Simulation summary

crystal & space group & case & theory & remark & result & experiment \\
\hline
BaO$_3$Zn$_2$ & Immm & - & DFT-HSE06 & - & volume 13.3 Å³/atom & - \\
Li$_8$N$_{12}$W$_6$Zr & P$\bar{3}$1m & temperature: 300 & DFT-r2SCAN & - & share of the heat-carrying phonons' scattering that is by four-phonon collisions at 300 K by the Boltzmann equation in r2SCAN 5.2 %; free path beyond which half of the heat is carried at 300 K by the Boltzmann equation in r2SCAN 74.9 nm & - \\
B$_2$CaO$_4$ & C2/c & - & DFT-r2SCAN & - & density 2.72 g/cm³; energy above competing phases 25 meV/atom; cohesive energy 6.60 eV/atom & B2CaO4 (calciborite, Pccn): density 2.88 g/cm³ (measured specific gravity) \\
Zn2InSbO6 & R3 & - & DFT-HSE06 & - & calculated band gap 3.12 eV & - \\
GaMg$_2$N$_4$Sb (102) & I$\bar{4}$2m & - & DFT-r2SCAN & - & work function 4.57 eV & - \\
InMoO$_4$ & Cmmm & - & r2SCAN+U & - & density 6.31 g/cm³; energy above competing phases 8 meV/atom & - \\
LuRh2In & Fm-3m & spin-orbit: if heavy & Ziman's formula (on r2SCAN's electron-phonon coupling, with PBEsol's spin-orbit correction) & - & rise of the phonon-limited resistivity with temperature at 300 K in r2SCAN, with any correction for spin-orbit coupling 0.354 % per K & - \\
As$_7$Ni$_{10}$Sm$_4$ & P$\bar{6}$ & - & r2SCAN+rVV10 & 4f levels left out & calculated band gap 0.00 eV & - \\